DFT results

a free-standing (111) slab of polar orthorhombic (Pca21) ZrO₂ with 5 cation layers (polar axis c, with 1 HCl taken up on each face per 46 Å² cell) was studied in PBEsol on r²SCAN+rVV10 geometries (remark: not checked against measurements; it may have no barrier to the lower form; sensitive to the arrangement of H; only metastable), where its vacuum level at the polarization's positive face minus that at its negative face equals -2.31 eV.
Within r²SCAN+rVV10, the reaction Si-O + HF → Si-F + H-O of one molecule with one Si-O bond in amorphous SiO2 of low density (at one 1.61 Å bond picked as typical, with the attacked Si bonded to 4 O, and the leaving O to 2 Si at an angle of 146° to the bond) (remark: barely checked against measurements; the glass is a bond-switching model; probably about 0.2 eV too low, to judge by coupled cluster on molecules; the attacked bond doesn't fully break) is found to have a transition-state energy (relative to the free gas and the empty glass) of 0.88 eV and an activation barrier (from the molecule's lowest state beside the bond) of 1.24 eV.
Within HSE06 (relaxed in HSE06), N occupying the oxygen site in a-InGaZnO₄ (at an O site originally bonded to Ga at 1.85 Å, Zn at 2.05 Å, In at 2.16 Å, In at 2.55 Å) (remark: a learned potential made the glass; not checked against measurements, and a related check on crystals missed; the RPA puts such levels lower in energy; one site in one model) is found to have a transition level below conduction band (+1/-1) of 0.87 eV.
One Ar atom in amorphous HfO2 (at one cell's bottleneck, in a ring of 5 Hf and 5 O atoms, centred 1.43 Å from the nearest atom of the undisturbed glass, closest contact Ar to O 2.46 Å) was studied in rev-vdW-DF2 on r²SCAN+rVV10 geometries (remark: not checked against measurements; a learned potential made the glass; bonds of the glass change), where its barrier to permeation (highest point of the easiest path through the glass, relative to the free gas) equals 5.09 eV and its barrier to diffusion (highest point of the easiest path through the glass, relative to the lowest site) equals 4.16 eV.
An In atom (bonded to 4 O and 1 H; to 4 O without the defect; 2.30 Å from the defect) at interstitial H (charge -1; as H on metal; nearest metals In at 1.8 Å, Ga at 2.1 Å, In at 2.3 Å, Ga at 3.3 Å and In at 3.4 Å) in a-In-Ga-O (cation ratio In:Ga = 1:1) was studied in LAK on r²SCAN geometries (remark: such values missed their lab check, which had only other elements; a learned potential made the glass; usually not the lowest form at this charge; the sign means little, as η is near 1), where its quadrupole coupling C_Q of ¹¹⁵In equals 224 MHz.
Within ωB97M-V/SMD//B3LYP-D4 with no outer waters, the aqueous conversion of [Ca(NH2OH)(H2O)7]²⁺ (square antiprismatic, singlet, ligand bound by 1 O on N, protonated at amine N) to [Ca(NH2OH)(H2O)6]²⁺ (capped trigonal prismatic, singlet, ligand bound by 1 O on N, protonated at amine N) (balanced by liquid water; ligand, in any protonation state: hydroxylamine) (remark: not checked against measurements) is found to have a standard Gibbs energy change at 25 °C of -3.7 kJ/mol.
The Si–B complex (Siᵢ–B_Si) in diamond cubic silicon (in its lowest form at each charge) was studied in DFT-HSE06, where its lowest principal value of the elastic dipole (positive if it expands the crystal) (charge +1, Fermi level at the valence band top) equals -3.8 eV, its middle principal value of the elastic dipole (positive if it expands the crystal) (charge +1, Fermi level at the valence band top) equals -1.1 eV and its highest principal value of the elastic dipole (positive if it expands the crystal) (charge +1, Fermi level at the valence band top) equals -1.1 eV.
the gas-phase silylation AlCl3 + SiHCl3 → Al(SiCl3)Cl2 + HCl was studied in r²SCAN-D4//ωB97X-D3(BJ) (remark: not checked against measurements; the saddle lies below the separated products), where its activation enthalpy at 298 K (from separated reactants, singlet path) equals 140.7 kJ/mol.
An O atom (bonded to 2 In and 1 Zn; 3.42 Å from the defect) at interstitial H (charge +1; as a hydroxyl; nearest metals Zn at 2.4 Å, Zn at 2.5 Å, In at 2.5 Å, Zn at 2.5 Å and Ga at 2.6 Å) in amorphous indium gallium zinc oxide with an atomic ratio of In:Ga:Zn = 5:1:6 was studied in HSE06 on r²SCAN geometries (remark: such values missed their lab check; a learned potential made the glass), where its quadrupole coupling C_Q of ¹⁷O equals 4.48 MHz.
the gas-phase dissociative ionization e⁻ + ReO(NMe2) → Re(NMe2) + O⁺ + 2 e⁻ was studied in B2GP-PLYP-D3(BJ)//ωB97X-D3(BJ) (remark: not checked against measurements), where its thermochemical threshold energy at 0 K equals 20.78 eV.
The reaction Hf(NMe2)4 → Hf(NMe2)3* + NMe2* (Hf(NMe2)4 = tetrakis(dimethylamido)hafnium) at a full inhibitor layer of ethanol (bound by EtOH → C2H5O* + ½ H2; 4.7 per nm²), less one molecule per cell, on bare copper(111) (1.48 nm² cell) was studied in r²SCAN+rVV10 (remark: not checked against measurements; a product has no bond to the surface, and might desorb; includes a rearrangement of the surface; the inhibitors move aside, over an unknown barrier), where its reaction energy (from the separated reactants to the adsorbed products) equals -1.03 eV.
the reaction SiH4* → SiH3* + H* on Si-terminated tetragonal MoSi2(112) precovered with 12.1 O per nm² (1.24 nm² cell) was studied in r²SCAN+rVV10//rev-vdW-DF2 (remark: the same calculation in rev-vdW-DF2 missed its lab check on clean surfaces' barriers; the layer has a lower arrangement that the search missed; the barrier may be too high, as the path starts above the reactants' lowest state; the surface itself rearranges; the layer rearranges into a higher form than its reference, and a lower one may exist; may include a further rebuilding of the surface), where its energy of the transition state relative to the gas-phase reactant equals 0.46 eV.
Within RPBE//r²SCAN+rVV10, the reaction 1/2 Cl2(g) → Cl(surface) on Cl-adsorbed Ru(0001) (θ = 5.3 Cl/nm², initially adsorbate-free surface) (0.76 nm² cell) (remark: r2SCAN+rVV10 missed its lab check) is found to have a mean reaction energy (from zero up to this coverage) of -2.05 eV and a mean reaction energy (from 4.0 per nm² up to this coverage) of -2.12 eV.
Within HSE06-D3(BJ)//r²SCAN+rVV10, the etch step (*N)2SiF2 + HF(g) → (*N)SiF3 + *NH (HF breaking the Si-N back bond, with a neighbouring group of the surface as the proton's relay; once the site has reacted with 1 HF) on amorphous Si3N4 with 4.3 NH2 and 4.3 NH per nm² (at the Si that starts bonded to F at 1.59, F at 1.60, N at 1.72 and N at 1.73 Å, whose 1.73 Å bond breaks, 1.16 nm² cell) (remark: its edge-sharing tetrahedra may be unusually reactive; one patch of a glass that a learned potential made; one site of one small amorphous model; the surface is metastable, as it has a lower form) is found to have a calculated gap of the thin slab with its surface states (with the products adsorbed) of 4.54 eV.
The ligand transfer F* + BCl3 → Cl* + BFCl2, which hands Cl to a top Y atom (originally bonded to 8 F) on YF₃(010) surface (1.66 nm² cell) was studied in transition-state theory on ωB97M-V//r²SCAN+rVV10 (remark: r2SCAN+rVV10 missed its lab check on barriers; a lower path may exist; the products lie above the transition state; the saddle may be that of another motion), where its log10 of the rate constant of crossing the barrier in s⁻¹ (from the adsorbed state, 150 °C) equals 9.0, its log10 of the rate constant of crossing the barrier in s⁻¹ (from the adsorbed state, 250 °C) equals 9.7 and its log10 of the rate constant of crossing the barrier in s⁻¹ (from the adsorbed state, 350 °C) equals 10.1.
Within r²SCAN+rVV10, a short-circuited Nb(110)/wurtzite Al₀.₆₇Sc₀.₃₃N(0001)/Nb(110) capacitor (8 cation planes thick, ordered alloy with zigzag chains of the rarer cation, bcc Nb strained to fit the film, abrupt single-domain model, at the interface that the polarization points away from) (remark: not checked against measurements; the electrode is strained by up to 5.1%) is found to have a distance from the film's outermost cations to the electrode's first plane of 2.51 Å, a buckling of the electrode's first plane of 0.44 Å, a Bader charge of the nearer half of the electrode of 4.73 e/nm², a mean Bader charge of the film's outermost N of -2.12 e and a greatest height of the film's N beyond its outermost cations of 0.88 Å.